formula; symmetry; system; method; result
Pd6Ga8Al; R-3, #148; neutral Ga_{i} defect, supercell of 30 atoms; DFT-LDA; density of states within about 0.4 eV of the Fermi level 0.259 states/eV per atom
tetragonal YSi2; -; Cd_{Y} defect, substitution level 1/18; BLYP; density of states within about 0.4 eV of the Fermi level 0.438 states/eV per atom
Sr3ZrFe2O9; P-3m1, #164; -; AM05; "density of states within about 0.4 eV of the Fermi level 0.288 states/eV per atom; spin polarisation near the Fermi level -18.73 %; largest spin moment on one atom 2.681 μB"
TaCuAl6; P4/mmm, #123; -; rMS-RPBEl; density of states within about 0.4 eV of the Fermi level 0.505 states/eV per atom
Ti2Se3; R-3, #148; -; SCAN; density of states within about 0.4 eV of the Fermi level 0.637 states/eV per atom
MoP; P3m1, #156; Ta_{Mo} defect, substitution level 1/18; r2SCAN meta-GGA; density of states within about 0.4 eV of the Fermi level 0.404 states/eV per atom
Mn2FePtNi4Pd4; P1, #1; -; HSE12s; "density of states within about 0.4 eV of the Fermi level 0.225 states/eV per atom; spin polarisation near the Fermi level 3.96 %; largest spin moment on one atom 4.442 μB"
Ta2PdS6; C2/m, #12; Cl_{S} defect (site 2 of 3), substitution level 1/18; r²SCAN+D3(BJ)-ATM; density of states within about 0.4 eV of the Fermi level 0.160 states/eV per atom
NbAu2Ag; Cm, #8; neutral V_{Nb} defect, supercell of 36 atoms; DFT (PBEsol); density of states within about 0.4 eV of the Fermi level 0.543 states/eV per atom
RuRh2; I4/mmm; neutral Ru vacancy, 27-atom cell; r2SCAN meta-GGA; density of states within about 0.4 eV of the Fermi level 1.119 states/eV per atom
In3Bi3SeS7; Cm; -; DFT-LDA; density of states within about 0.4 eV of the Fermi level 0.231 states/eV per atom
Zr6PtPd; Pm-3, #200; Ti_{Zr} defect, substitution level 1/24; OFR2; density of states within about 0.4 eV of the Fermi level 1.133 states/eV per atom